Computed values

amorphous multicomponent oxide with In, Ga and Zn cations in a mole ratio of 3:1:1, Zn atom (bonded to 4 O; 2.95 Å from the defect) at interstitial H (charge -1; as H on metal; nearest metals In at 1.9 Å, In at 1.9 Å, Ga at 2.7 Å, Zn at 3.0 Å and Zn at 3.0 Å) by DFT-r2SCAN (remark: such values missed their lab check; a learned potential made the glass; usually not the lowest form at this charge; includes a lasting rearrangement of the glass) -> C_Q(⁶⁷Zn) 15.2 MHz, EFG tensor asymmetry 0.75
underdense amorphous InGaZnO4 of density 4.75 g/cm³, Zn atom (bonded to 4 O; 4.00 Å from the defect) at an O vacancy holding one H (charge -1; as H on metal; the missing O was bonded to 2 In and 1 Ga; nearest metals Ga at 1.9 Å, In at 2.0 Å, In at 3.1 Å, Zn at 3.1 Å and In at 3.8 Å) by DFT-r2SCAN (remark: such values missed their lab check; a learned potential made the glass; it may ionize in a larger cell; metals trap two of the electrons, and in HSE06 such forms are almost never as stable as charge +1) -> C_Q(⁶⁷Zn) -14.9 MHz, EFG tensor asymmetry 0.55
amorphous In-Ga-Zn oxide (In:Ga:Zn = 1:1:4), Zn atom (bonded to 3 O; 3.78 Å from the defect) at an O vacancy (charge +2; the missing O was bonded to 1 In, 1 Ga and 1 Zn; nearest metals In at 2.2 Å, Zn at 2.3 Å, Ga at 2.8 Å, Zn at 3.1 Å and Zn at 3.4 Å) by HSE06 on r2SCAN geometries (remark: such values missed their lab check; a learned potential made the glass) -> C_Q(⁶⁷Zn) 53.4 MHz
amorphous In-Ga-Zn oxide (In:Ga:Zn = 1:3:2), Zn atom (bonded to 4 O at 1.89 to 2.07 Å), defect-free, quenched sample 2 by HSE06 on r2SCAN geometries (remark: such values missed their lab check; a learned potential made the glass) -> C_Q(⁶⁷Zn) 22.5 MHz
amorphous multicomponent oxide with In, Ga and Zn cations in a mole ratio of 1:1:2, Zn atom (bonded to 3 O at 1.92 to 2.08 Å), defect-free, melt-quenched sample 2 by HSE06 on r2SCAN geometries (remark: such values missed their lab check; a learned potential made the glass) -> C_Q(⁶⁷Zn) 31.5 MHz
amorphous multicomponent oxide with In, Ga and Zn cations in a mole ratio of 2:1:2, Zn atom (bonded to 4 O; 3.40 Å from the defect) at an O vacancy (charge 0; the missing O was bonded to 1 In and 2 Ga; nearest metals Ga at 1.2 Å, In at 1.9 Å, Ga at 2.1 Å, Ga at 3.3 Å and Zn at 3.4 Å) by HSE06 on r2SCAN geometries (remark: such values missed their lab check; a learned potential made the glass; it may ionize in a larger cell) -> C_Q(⁶⁷Zn) -24.3 MHz
amorphous In-Zn oxide (In:Zn = 1:2), Zn atom (bonded to 3 O; to 4 O without the defect; 2.44 Å from the defect) at an O vacancy (charge 0; the missing O was bonded to 1 In and 3 Zn; nearest metals In at 1.3 Å, Zn at 1.7 Å, Zn at 2.4 Å, Zn at 2.6 Å and Zn at 3.5 Å) by LAK on r2SCAN geometries (remark: such values missed their lab check; a learned potential made the glass) -> C_Q(⁶⁷Zn) 32.8 MHz
amorphous In-Zn oxide (In:Zn = 1:3), Zn atom (bonded to 4 O at 1.98 to 2.03 Å), defect-free, quenched sample 2 by LAK on r2SCAN geometries (remark: such values missed their lab check; a learned potential made the glass) -> C_Q(⁶⁷Zn) 16.8 MHz
amorphous multicomponent oxide with In, Ga and Zn cations in a mole ratio of 1:2:1, Zn atom (bonded to 4 O; 2.92 Å from the defect) at an O vacancy (charge +2; the missing O was bonded to 1 Ga and 3 Zn; nearest metals Zn at 2.2 Å, Zn at 2.4 Å, Ga at 2.7 Å, Zn at 2.9 Å and In at 3.5 Å) by LAK on r2SCAN geometries (remark: such values missed their lab check; a learned potential made the glass; the sign means little, as η is near 1) -> C_Q(⁶⁷Zn) 32.9 MHz
In-Zn-O in the amorphous phase (In:Zn at. ratio 2:1), Zn atom (bonded to 4 O at 1.86 to 2.17 Å), defect-free, melt-quenched sample 2 by HSE06 on r2SCAN geometries (remark: such values missed their lab check; a learned potential made the glass) -> C_Q(⁶⁷Zn) 43.7 MHz
amorphous multicomponent oxide with In, Ga and Zn cations in a mole ratio of 4:2:3, Zn atom (bonded to 3 O; 2.62 Å from the defect) at interstitial H (charge -1; as a hydroxyl; nearest metals Zn at 2.6 Å, In at 2.6 Å, In at 2.7 Å, Ga at 2.8 Å and Ga at 3.1 Å) by LAK on r2SCAN geometries (remark: such values missed their lab check; a learned potential made the glass; it may ionize in a larger cell; metals trap two of the electrons, and in HSE06 such forms are almost never as stable as charge +1) -> C_Q(⁶⁷Zn) 24.1 MHz
amorphous In-Ga-Zn oxide (In:Ga:Zn = 5:1:6), Zn atom (bonded to 4 O; 3.66 Å from the defect) at interstitial H (charge -1; as H on metal; nearest metals In at 2.1 Å, In at 2.2 Å, In at 2.2 Å, In at 2.9 Å and Zn at 2.9 Å) by HSE06 on r2SCAN geometries (remark: such values missed their lab check; a learned potential made the glass; usually not the lowest form at this charge) -> C_Q(⁶⁷Zn) -13.9 MHz
amorphous In-Zn oxide (In:Zn = 1:5), Zn atom (bonded to 5 O at 1.96 to 2.39 Å), defect-free, quenched sample 2 by HSE06 on r2SCAN geometries (remark: such values missed their lab check; a learned potential made the glass; the sign means little, as η is near 1) -> C_Q(⁶⁷Zn) -15.1 MHz
amorphous multicomponent oxide with In, Ga and Zn cations in a mole ratio of 2:2:1, Zn atom (bonded to 4 O at 1.95 to 2.05 Å), defect-free, melt-quenched sample 8 by LAK on r2SCAN geometries (remark: such values missed their lab check; a learned potential made the glass) -> C_Q(⁶⁷Zn) -12.1 MHz
amorphous multicomponent oxide with In, Ga and Zn cations in a mole ratio of 3:1:2, Zn atom (bonded to 4 O; 3.72 Å from the defect) at an O vacancy (charge 0; the missing O was bonded to 1 In, 1 Ga and 2 Zn; nearest metals Ga at 1.8 Å, Zn at 1.9 Å, Zn at 2.4 Å, In at 2.5 Å and In at 3.4 Å) by LAK on r2SCAN geometries (remark: such values missed their lab check; a learned potential made the glass) -> C_Q(⁶⁷Zn) -28.0 MHz
Ga-Zn-O in the amorphous phase (Ga:Zn at. ratio 1:1), Zn atom (bonded to 4 O; 3.12 Å from the defect) at interstitial H (charge -1; as a hydroxyl; nearest metals Ga at 2.5 Å, Ga at 2.5 Å, Zn at 2.5 Å, Zn at 2.6 Å and Zn at 2.8 Å) by HSE06 on r2SCAN geometries (remark: such values missed their lab check; a learned potential made the glass; metals trap two of the electrons, and in HSE06 such forms are almost never as stable as charge +1) -> C_Q(⁶⁷Zn) -13.7 MHz
amorphous multicomponent oxide with In, Ga and Zn cations in a mole ratio of 5:1:3, Zn atom (bonded to 5 O; to 4 O without the defect; 3.80 Å from the defect) at interstitial H (charge -1; as a hydroxyl; nearest metals In at 2.5 Å, In at 2.6 Å, In at 2.6 Å, In at 2.7 Å and Zn at 3.4 Å) by HSE06 on r2SCAN geometries (remark: such values missed their lab check; a learned potential made the glass; it may ionize in a larger cell; metals trap two of the electrons, and in HSE06 such forms are almost never as stable as charge +1; includes a lasting rearrangement of the glass) -> C_Q(⁶⁷Zn) 12.0 MHz
Ga-Zn-O in the amorphous phase (Ga:Zn at. ratio 1:5), Zn atom (bonded to 4 O; 3.52 Å from the defect) at an O vacancy holding one H (charge -1; as H on metal; the missing O was bonded to 4 Zn; nearest metals Zn at 1.7 Å, Zn at 2.1 Å, Zn at 2.2 Å, Zn at 2.7 Å and Ga at 3.1 Å) by HSE06 on r2SCAN geometries (remark: such values missed their lab check; a learned potential made the glass; it may ionize in a larger cell; metals trap two of the electrons, and in HSE06 such forms are almost never as stable as charge +1) -> C_Q(⁶⁷Zn) 18.2 MHz
amorphous multicomponent oxide with In, Ga and Zn cations in a mole ratio of 1:3:6, Zn atom (bonded to 4 O at 1.92 to 2.05 Å), defect-free, melt-quenched sample 2 by DFT-r2SCAN (remark: such values missed their lab check; a learned potential made the glass) -> C_Q(⁶⁷Zn) 16.8 MHz, EFG tensor asymmetry 0.87
In-Zn-O in the amorphous phase (In:Zn at. ratio 1:1), Zn atom (bonded to 4 O at 1.93 to 2.06 Å), defect-free, melt-quenched sample 3 by HSE06 on r2SCAN geometries (remark: such values missed their lab check; a learned potential made the glass) -> C_Q(⁶⁷Zn) -15.5 MHz
amorphous multicomponent oxide with In, Ga and Zn cations in a mole ratio of 2:1:3, Zn atom (bonded to 4 O and 1 H; to 4 O without the defect; 2.12 Å from the defect) at interstitial H (charge -1; as H on metal; nearest metals Zn at 1.6 Å, Zn at 1.9 Å, Zn at 2.1 Å, Zn at 2.3 Å and Zn at 3.0 Å) by DFT-r2SCAN (remark: such values missed their lab check; a learned potential made the glass; usually not the lowest form at this charge) -> C_Q(⁶⁷Zn) 32.5 MHz, EFG tensor asymmetry 0.55
amorphous In-Ga-Zn oxide (In:Ga:Zn = 4:1:1), Zn atom (bonded to 5 O; to 4 O without the defect; 2.74 Å from the defect) at interstitial H (charge -1; as a hydroxyl; nearest metals Zn at 2.3 Å, Ga at 2.5 Å, In at 2.5 Å, Zn at 2.7 Å and Ga at 2.8 Å) by LAK on r2SCAN geometries (remark: such values missed their lab check; a learned potential made the glass; it may ionize in a larger cell; metals trap two of the electrons, and in HSE06 such forms are almost never as stable as charge +1) -> C_Q(⁶⁷Zn) -25.4 MHz
amorphous Ga-Zn oxide (Ga:Zn = 1:2), Zn atom (bonded to 4 O; 3.28 Å from the defect) at interstitial H (charge +1; as a hydroxyl; nearest metals Ga at 2.4 Å, Zn at 2.5 Å, Zn at 2.6 Å, Ga at 2.8 Å and Zn at 3.1 Å) by LAK on r2SCAN geometries (remark: such values missed their lab check; a learned potential made the glass) -> C_Q(⁶⁷Zn) 29.0 MHz